Calculated properties

r²SCAN+rVV10 gives cubic ZnS(110)/ZnSnF<sub>6</sub>(01-12) a work of separation per unit area of 0.575 J/m^2, a smallest cross-interface atomic separation of 2.05 Å and an interface dipole potential of -1.25 eV.
r²SCAN+rVV10 gives YCuS<sub>2</sub>(100)/InGaP<sub>2</sub>(001) [zincblende (100)] a work of separation per unit area of 0.671 J/m^2, a smallest cross-interface atomic separation of 2.47 Å and an interface dipole potential of -0.0446 eV.
r²SCAN+rVV10 gives HfSiS(001)/LaOCl(001) (remark: this method failed a lab check: work of separation) a work of separation per unit area of 0.231 J/m^2.
r²SCAN+rVV10 gives InP(100)/Te(10-10) a work of separation per unit area of 1.18 J/m^2, a smallest cross-interface atomic separation of 2.49 Å and an interface dipole potential of 0.581 eV.
r²SCAN+rVV10 gives TiCoSb(110)/NbFeSb(110) a work of separation per unit area of 4.53 J/m^2, a smallest cross-interface atomic separation of 2.53 Å and an interface dipole potential of 0.0701 eV.
r²SCAN+rVV10 gives YOF(0001)/Nb<sub>2</sub>O<sub>5</sub>(001) a work of separation per unit area of 0.711 J/m^2, a smallest cross-interface atomic separation of 2.07 Å and an interface dipole potential of -1.11 eV.
r²SCAN+rVV10 gives Fm-3m YN(100) on Pm-3m LaAlO3(100) a work of separation per unit area of 1.33 J/m^2, a smallest cross-interface atomic separation of 1.98 Å and an interface dipole potential of -0.411 eV.
r²SCAN+rVV10 gives Co<sub>2</sub>FeAl(110)/hexagonal Si<sub>3</sub>N<sub>4</sub>(10-10) (remark: this method failed a lab check: work of separation) a work of separation per unit area of 2.71 J/m^2.
r²SCAN+rVV10 predicts that YSb(100)/Ge(100) (remark: this method failed a lab check: work of separation) has a work of separation per unit area of 1.19 J/m^2.
r²SCAN+rVV10 predicts that R-3m PdCoO2(0001) on Fm-3m Al(111) has a work of separation per unit area of 6.11 J/m^2, a smallest cross-interface atomic separation of 2.48 Å and an interfacial contact potential of 0.429 eV.
r²SCAN+rVV10 gives Fm-3m CaO(100) on R-3m Th3N4(01-15) a work of separation per unit area of 0.686 J/m^2, a smallest cross-interface atomic separation of 2.36 Å and an interface dipole potential of -0.838 eV.
r²SCAN+rVV10 predicts that PdCoO<sub>2</sub>(0001)/WSi<sub>2</sub>(001), coincidence cell 4 has a work of separation per unit area of 5.65 J/m^2, a smallest cross-interface atomic separation of 2.16 Å and an interfacial contact potential of -0.0880 eV.
r²SCAN+rVV10 gives Re(0001)/hexagonal Co(0001) a work of separation per unit area of 4.86 J/m^2, a smallest cross-interface atomic separation of 2.44 Å and an interfacial contact potential of -0.225 eV.
r²SCAN+rVV10 predicts that KF(100)/CeO<sub>2</sub>(110) has a work of separation per unit area of 0.932 J/m^2, a smallest cross-interface atomic separation of 2.50 Å and an interface dipole potential of -1.18 eV.
r²SCAN+rVV10 gives LiF(100)/PdP<sub>2</sub>O<sub>6</sub>(210) a work of separation per unit area of 0.252 J/m^2, a smallest cross-interface atomic separation of 2.03 Å and an interface dipole potential of -0.180 eV.
r²SCAN+rVV10 predicts that YOF(01-12)/SrTiN<sub>2</sub>(001), coincidence cell 2 has a work of separation per unit area of 0.537 J/m^2, a smallest cross-interface atomic separation of 2.54 Å and an interface dipole potential of 0.444 eV.